DFT results

tetragonal Ti₂Ni₂CuAl₅ [No. 127] was studied in MVS, where its DOS near E_F (about ±0.4 eV) equals 0.404 states/eV per atom.
Within DFT-HSE06, Hg substituting for Cd in Ag2CdSiS4 [Pmn21] (1 in 4) is found to have a lattice parameter along the a axis of 7.697 Å, a unit cell dimension b of 7.080 Å, a length of lattice vector c of 6.616 Å, a mean distance between the dopant and its 4 nearest neighbours of 2.579 Å and a volume change per atom of 0.084 %.